Computed values

anatase TiO₂, Pd at an interstitial site (Pdᵢ), Δμi = 0 for all elements, relative to the elemental phases by rev-vdW-DF2 with HSE06 band edges (remark: a lower state may be missing; not checked against measurements) → formation energy ΔEf with the Fermi level at the center of the bandgap 0.67 eV, thermodynamically stable charge state at EF = E_VBM + Eg/2 2 e
4H-SiC, substitutional F on the C site (F_C), 2b site, 4 Si neighbours, mean distance 1.88 Å, μi = μi(elemental phase) by HSE06 (remark: not checked against measurements) → formation energy ΔEf with the Fermi level at the center of the bandgap 1.32 eV, thermodynamically stable charge state at EF = E_VBM + Eg/2 1 e, ΔEf(q = +3) with the Fermi energy at the VBM -2.69 eV, ΔEf(q = +1) with the Fermi energy at the VBM -0.25 eV, ΔEf(q = 0) with the Fermi energy at the VBM 2.47 eV, ΔEf(q = -1) with the Fermi energy at the VBM 5.46 eV
wurtzite CdSe, substitutional Na on the Cd site (Na_Cd), Δμi = 0 for all elements, relative to the elemental phases by rev-vdW-DF2 with HSE06 band edges (remark: not checked against measurements) → formation energy ΔEf with the Fermi level at the center of the bandgap 0.26 eV, thermodynamically stable charge state at EF = E_VBM + Eg/2 -1 e
bixbyite Y₂O₃, substitutional Ag on the Y site (Ag_Y), Wyckoff site 8a, coordination number 6 with O ligands, mean distance 2.28 Å, each chemical potential equal to the energy per atom of the pure element by HSE06 (remark: a hybrid suits this metal reservoir poorly; not checked against measurements) → formation energy ΔEf with the Fermi level at the center of the bandgap 9.45 eV, thermodynamically stable charge state at EF = E_VBM + Eg/2 -2 e, ΔEf(q = +2) with the Fermi energy at the VBM 9.40 eV, ΔEf(q = +1) with the Fermi energy at the VBM 9.99 eV, ΔEf(q = 0) with the Fermi energy at the VBM 11.00 eV, ΔEf(q = -1) with the Fermi energy at the VBM 12.72 eV
orthorhombic ordered Hf₀.₅Zr₀.₅O₂ (space group Cmmm, #65), Si at an interstitial site (Siᵢ), Δμi = 0 for all elements, relative to the elemental phases by r2SCAN with HSE06 band edges (remark: a lower state may be missing; an unsure finite-size correction; not checked against measurements) → formation energy ΔEf with the Fermi level at the center of the bandgap -1.59 eV, thermodynamically stable charge state at EF = E_VBM + Eg/2 4 e
beta-MoSi2 (space group P6222), B on Si's site, with the pure elements as reservoirs by HSE06 (remark: an unsure finite-size correction; not checked against measurements) → formation energy ΔEf with the Fermi level at the center of the bandgap 1.10 eV, thermodynamically stable charge state at EF = E_VBM + Eg/2 -1 e, ΔEf(q = -1) with the Fermi energy at the VBM 1.36 eV
tetragonal PbTiO3 (space group P4mm), Fe on Ti's site, with the pure elements as reservoirs by rev-vdW-DF2 with HSE06 band edges (remark: not checked against measurements) → formation energy ΔEf with the Fermi level at the center of the bandgap 5.59 eV, thermodynamically stable charge state at EF = E_VBM + Eg/2 -1 e
bixbyite In₂O₃ (space group Ia3̄, #206), substitutional Ca on the In site (Ca_In), 24d site, coordinated by 6 O at 2.19 Å on average, elemental reservoirs by rev-vdW-DF2 with HSE06 band edges (remark: not checked against measurements) → formation energy ΔEf with the Fermi level at the center of the bandgap -1.13 eV, thermodynamically stable charge state at EF = E_VBM + Eg/2 -1 e
BN (space group F-43m), Ga on B's site, with the pure elements as reservoirs by r2SCAN with HSE06 band edges (remark: not converged with the cell's size; not checked against measurements) → formation energy ΔEf with the Fermi level at the center of the bandgap 4.71 eV, thermodynamically stable charge state at EF = E_VBM + Eg/2 0.00 e
rutile SnO2 (space group P42/mnm), C on Sn's site, with the pure elements as reservoirs by HSE06 (remark: not checked against measurements) → formation energy ΔEf with the Fermi level at the center of the bandgap 5.30 eV, thermodynamically stable charge state at EF = E_VBM + Eg/2 0.00 e, ΔEf(q = +1) with the Fermi energy at the VBM 4.14 eV, ΔEf(q = 0) with the Fermi energy at the VBM 5.30 eV
wurtzite GaN, Ag at an interstitial site (Agᵢ), Δμi = 0 for all elements, relative to the elemental phases by HSE06 (remark: a lower state may be missing; not checked against measurements) → formation energy ΔEf with the Fermi level at the center of the bandgap 6.74 eV, thermodynamically stable charge state at EF = E_VBM + Eg/2 1 e, ΔEf(q = +1) with the Fermi energy at the VBM 5.13 eV
wurtzite BeO, substitutional P on the O site (P_O), Δμi = 0 for all elements, relative to the elemental phases by HSE06 (remark: not checked against measurements) → formation energy ΔEf with the Fermi level at the center of the bandgap 10.71 eV, thermodynamically stable charge state at EF = E_VBM + Eg/2 -1 e, ΔEf(q = +2) with the Fermi energy at the VBM 5.15 eV, ΔEf(q = +1) with the Fermi energy at the VBM 8.00 eV, ΔEf(q = 0) with the Fermi energy at the VBM 11.16 eV, ΔEf(q = -1) with the Fermi energy at the VBM 15.50 eV
monoclinic ordered Sc₀.₁₂₅Al₀.₈₇₅N (space group Cm, #8), substitutional Cr on the Sc site (Cr_Sc), ordered structure, atoms exchanged with the bulk elements by HSE06 (remark: a hybrid suits this metal reservoir poorly; not checked against measurements) → formation energy ΔEf with the Fermi level at the center of the bandgap 2.84 eV, thermodynamically stable charge state at EF = E_VBM + Eg/2 1 e, ΔEf(q = +2) with the Fermi energy at the VBM -0.30 eV, ΔEf(q = +1) with the Fermi energy at the VBM 0.15 eV, ΔEf(q = 0) with the Fermi energy at the VBM 2.95 eV, ΔEf(q = -1) with the Fermi energy at the VBM 6.78 eV
cubic GaAs, substitutional Si on the Ga site (Si_Ga), Δμi = 0 for all elements, relative to the elemental phases by rev-vdW-DF2 with HSE06 band edges (remark: not checked against measurements) → formation energy ΔEf with the Fermi level at the center of the bandgap 0.84 eV, thermodynamically stable charge state at EF = E_VBM + Eg/2 1 e
HfO2 (space group Pca21), Cd on Hf's site, with the pure elements as reservoirs by rev-vdW-DF2 with HSE06 band edges (remark: not checked against measurements) → formation energy ΔEf with the Fermi level at the center of the bandgap 7.21 eV, thermodynamically stable charge state at EF = E_VBM + Eg/2 -2 e
α-quartz GeO2 (space group P3121), B on O's site, with the pure elements as reservoirs by HSE06 (remark: not checked against measurements) → formation energy ΔEf with the Fermi level at the center of the bandgap 3.27 eV, thermodynamically stable charge state at EF = E_VBM + Eg/2 1 e, ΔEf(q = +3) with the Fermi energy at the VBM -5.34 eV, ΔEf(q = +1) with the Fermi energy at the VBM 0.35 eV, ΔEf(q = -1) with the Fermi energy at the VBM 9.25 eV